Computed values

| Crystal | Symmetry | System | Functional | Remark | Result |
|---|---|---|---|---|---|
| V2TeSe3 | P-3m1 | - | rVV10 | - | net magnetic moment 0.2 μB/atom |
| MgHfO3 | R32 | - | mBJ | doubtful | hole mass (harmonic mean over directions) 7.888 m_e |
| BaAuGe3 | I4mm | - | rev-vdW-DF2 | - | volume 24 Å³/atom |
| rock-salt gallium(III) antimonide | - | - | DFT (r2SCAN) | - | volume 24 Å³/atom |
| Co2P2SSe | P21, no. 4 | - | PET-OMat-S+D3(BJ) (machine-learned potential) | - | bulk modulus 161 GPa |
| Cd5SSe3Te | R3m | +1.2% uniaxial strain along [11-20] | PBE0+SOC | - | volume 29 Å³/atom |
| CuGeMn2 | P4/mmm, no. 123 | - | MACE-MPA-0 (machine-learned potential) | - | shear modulus (Hill average) 63.89 GPa; Young's modulus (Hill average) 164.3 GPa; elastic constant C11 182.3 GPa; elastic constant C12 97.12 GPa; elastic constant C13 104.5 GPa; elastic constant C33 173.5 GPa |
| VZn3 | P63/mmc, no. 194 | - | vdW-DF-cx | doubtful: it includes the strain energy of another functional's geometry | formation energy 0.0 eV/atom |